Simulation summary

- RhCo4 [R-3m], (10-11) surface, 8.8 Å film: PET-OMat-S (machine-learned potential) surface energy 2.33 J/m2
- MoAl5 [P6322], V substituting for Mo, 1 in 6: PBEsol density of states within about 0.4 eV of the Fermi level 0.234 states/eV per atom
- (1 1 0) AuCa₄N₂Sn surface [Amm2], 5.7 Å film: r2SCAN ionization energy 2.70 eV
- Ag₆Se₈SnZr [Amm2]: PBEsol computed band gap 0.00 eV
- Co2ZrGe2 [I4/mmm], (100) surface, 5.7 Å film: HISS+SOC computed band gap 0.00 eV
- (101̄1) Ag₂Pt₃ surface [R3̄m], 9.6 Å film: optB86b-vdW work function 5.25 eV
- CrF₆Mo [R3̄]: r2SCAN+rVV10 computed widest gap near the Fermi level 1.569 eV, computed gap between filled and empty levels 1.569 eV
- Pd₃V [Pm3̄m], Ni_Pd defect, 1 in 24: SevenNet-0 (machine-learned potential) substitution energy 0.23 eV
- (1 1 0) P₂ScZr surface [P4/mmm], 7.9 Å film: HSE12s computed band gap 0.00 eV
- GaAl4N5 [I4/m]: PBEsol (remark: without LO-TO splitting) top optical phonon 686 cm-1
- CuMoO₄-III, Co_Cu defect, 1 in 4: r2SCAN+rVV10 (remark: not the ground state) net spin moment of the cell 6 μB, largest spin moment on one atom 2.616 μB
- (0 0 1) Rh₆Ti₅V surface [Immm], 12.1 Å film: HISS (remark: doubtful: it includes the strain energy of another functional's geometry) surface energy 2.50 J/m2